SiO2 [Pna21] / DFT-HSE06 / calculated electronic band gap: 7.6 eV; vs experimental value: SiO2 (amorphous, fused silica): band gap = 8.9 eV
Lu2Zr2Ag [I4/mmm] / HSE03 / calculated electronic band gap: 0.0 eV
Cu2Pt [Cmcm] / DFT-PBEsol / calculated electronic band gap: 0.0 eV
Li3BrICl [Cc] / DFT-PBEsol / calculated electronic band gap: 4.3 eV
CaSnS2 [P4/mmm] / WC / calculated electronic band gap: 0.0 eV
LaAg2Al2 [I4/mmm], +2% uniaxial strain along [110] / DFT-PBEsol / calculated electronic band gap: 0.0 eV
ordered Ge0.2Si0.8 [Imma] / mTASK / calculated electronic band gap: 1.2 eV; vs experimental value: Ge0.2Si0.8 (alloy, amorphous): optical gap = 1.62 eV (film, hydrogenated (a-Si1-xGex:H), glow discharge)
CoBiTe [Pmn21] / DFT-HSE06 / calculated electronic band gap: 0.0 eV